Simulation summary

Calculations on Li<sub>2</sub>BeSiTe<sub>4</sub> (I-4) with PBEsol+D3(BJ) yield an atomic volume of 25.5 Å³ per atom.
Calculations on Pt (platinum) (Fm-3m) (+1% (110) biaxial strain, out-of-plane dimension fixed) with GFN1-xTB (tight binding) yield an energy relative to the unstrained structure of 4.352 meV per atom and a mean in-plane stress (negative in compression) of 3.508 GPa.
Calculations on TiOsIrIn intermetallic (F-43m) with r2SCAN (remark: without LO-TO splitting) yield a top zone-centre optical mode of 224 cm^-1.
With DD-r2SCANH, we obtain for WOCl4 (P-1) a calculated E<sub>g</sub>^dir of 4.232 eV.
With r2SCAN, we obtain for L12 Pt<sub>3</sub>Sn an a of 4.025 Å, a density ρ of 17.92 g/cc, an average nearest-neighbor distance ⟨d<sub>NN</sub>⟩ of 2.846 Å and an average distance from Pt to its 12 nearest neighbors of 2.846 Å. Experimentally, Pt3Sn (Pm-3m) has a = 3.993 Å (ordered Cu3Au type).
With HSE06, we obtain for c-zirconium(IV) nitride ((001)-plane biaxial strain: -2%) (remark: without LO-TO splitting) a top zone-centre optical mode of 707 cm^-1.
With HSEsol, we obtain for HfZr2Se3Te3 (P3m1) (at 4.5 GPa) a calculated electronic band gap of 0.00 eV.
With PBEsol, we obtain for Hf<sub>2</sub>Au<sub>3</sub>Cu intermetallic (P4mm) a compression modulus of 169 GPa.
With MS2, we obtain for Zr3MoIr2 (Cmmm) (remark: doubtful: it includes the strain energy of another functional's geometry) a ΔH<sub>f</sub> of -0.64 eV per atom.
Calculations on the zirconium titanium silicide ZrTiSi (I4/mmm) ((001)-plane biaxial strain: -1.2%) with PET-OMat-S (machine-learned potential) yield an atomic volume of 17.3 Å³ per atom.
Calculations on hexagonal close-packed rhodium metal with PBEsol+SOC yield an electronic density of states near the Fermi level (within about 0.2 eV) of 1.668 states/eV per atom.
Calculations on K2CaCdSb2 (P-4m2) (+2.4% uniaxial strain along [100]) with r2SCAN yield a calculated E<sub>g</sub>^dir of 1.041 eV.
With PBEsol, we obtain for ordered In<sub>0.2</sub>Al<sub>0.8</sub>P<sub>0.6</sub>As<sub>0.4</sub> (Imm2) a ΔH<sub>f</sub> of -0.45 eV per atom.
Calculations on the lithium cobalt nickel germanide Li<sub>3</sub>Co<sub>4</sub>Ni<sub>2</sub>Ge<sub>3</sub> (Imm2) with PBEsol yield an atomic volume of 10.6 Å³ per atom.
Calculations on PbCd<sub>4</sub>SeTe<sub>4</sub> (R3m) with PET-OMAD-S+D3(BJ) (machine-learned potential) yield an atomic volume of 33.8 Å³ per atom.
With HSE06+D3(BJ), we obtain for ordered AgBr<sub>0.5</sub>I<sub>1.5</sub> (Pm) (remark: doubtful: it relaxed to a cell whose proportions differ from the given one's by over 8%) a calculated electronic band gap of 0.00 eV.
With r2SCAN, we obtain for Hf<sub>3</sub>Ru<sub>2</sub>Ir intermetallic (P4/mmm) an electronic density of states near the Fermi level (within about 0.2 eV) of 0.454 states/eV per atom, an isotropically averaged Drude plasma energy of 4.566 eV, a basal-plane Drude plasma energy ħω_p of 4.930 eV, a Drude ħω_p (c-axis component) of 3.731 eV, a (ρλ)_avg over directions of 14.28 10⁻¹⁶ Ω m² and an in-plane ρ<sub>0</sub> × λ (⊥ c) of 12.24 10⁻¹⁶ Ω m².
With HSE06, we obtain for YSH (P63/mmc) a calculated electronic band gap of 2.86 eV.
Calculations on the potassium sodium arsenide K<sub>2</sub>NaAs (F-43m) with HSEsol yield a calculated E<sub>g</sub>^dir of 1.102 eV.
With rVV10, we obtain for ordered Hf<sub>0.5</sub>Ti<sub>0.5</sub>S<sub>2</sub> (P-3m1) an atomic volume of 21.2 Å³ per atom.
With PBEsol, we obtain for Rh<sub>2</sub>PdZn<sub>3</sub> intermetallic (P4/mmm) a lowest optical phonon frequency at Γ (imaginary shown as negative) of 107.7 cm^-1, a basal-plane ρ<sub>e</sub>-ph at 300 K of 4.847 μΩ·cm, a 300 K lattice-scattering resistivity along c of 6.356 μΩ·cm, an electron-phonon interaction constant lambda of 0.135 and an electron mean free path at 300 K of 23.10 nm.
With PBEsol, we obtain for the strontium lanthanum silver phosphide SrLaAg<sub>2</sub>P<sub>2</sub> (P-3m1) a lowest optical phonon frequency at Γ (imaginary shown as negative) of 88.01 cm^-1.
Calculations on Pb<sub>3</sub>Zn<sub>3</sub>Te<sub>5</sub>Se (Cm) with LDA (remark: doubtful: it includes the strain energy of another functional's geometry) yield a ΔH<sub>f</sub> of -0.20 eV per atom.
With r2SCAN, we obtain for Ni2Si (P-62m) a density ρ of 7.538 g/cc, an average nearest-neighbor distance ⟨d<sub>NN</sub>⟩ of 2.327 Å, an a of 6.402 Å, a c-axis length of 2.708 Å and a mean radius of the first coordination shell around the nickel site of 2.441 Å. Measurements on Ni2Si (Pnma) find a density of 7.405 g/cm³ (X-ray).
Calculations on the scandium lithium antimonide ScLi<sub>2</sub>Sb (P4/mmm) with PBEsol yield a Debye temperature Θ<sub>D</sub> from the average sound velocity of 384.9 K.
Calculations on cubic perovskite rubidium magnesium chloride ((110)-plane biaxial strain: +1%) with PBEsol+D3 yield a calculated E<sub>g</sub>^dir of 4.630 eV.
Calculations on Rb<sub>2</sub>MgGeTe<sub>4</sub> (I-42m) ((100)-plane biaxial strain: -0.8%) with PBEsol (remark: without LO-TO splitting) yield a top zone-centre optical mode of 264 cm^-1.
With SevenNet-l3i5 (machine-learned potential), we obtain for the lithium silver hydride LiAg<sub>4</sub>H<sub>5</sub> (I4/m) (using the LiAg<sub>4</sub>F<sub>5</sub> cell parameters) (remark: doubtful) a lowest optical phonon frequency at Γ (imaginary shown as negative) of -863.9 cm^-1.
With HSE06, we obtain for ordered Ca<sub>2</sub>SiSe<sub>0.5</sub>S<sub>3.5</sub> (Pm) (remark: doubtful: it includes the strain energy of another functional's geometry) a mixing enthalpy with respect to Ama2 Ca<sub>2</sub>SiS<sub>4</sub> and Ama2 Ca<sub>2</sub>SiSe<sub>4</sub> of 12.34 meV per atom.
Calculations on Ni<sub>2</sub>Ga<sub>2</sub>Sn intermetallic (P-3m1) ((0001)-plane biaxial strain: -1.5%) with r2SCAN-L yield an electronic density of states near the Fermi level (within about 0.2 eV) of 0.257 states/eV per atom and a mean in-plane stress (negative in compression) of -3.158 GPa.
Calculations on the sodium thallium zinc sulfide NaTlZnS<sub>2</sub> (C2/m) with r2SCAN yield an atomic volume of 24.4 Å³ per atom.
With PBEsol, we obtain for ordered Sn<sub>0.1</sub>Ge<sub>0.3</sub>Si<sub>0.6</sub> (R3m) ((0001)-plane biaxial strain: +1.2%) a lowest optical phonon frequency at Γ (imaginary shown as negative) of 46.96 cm^-1.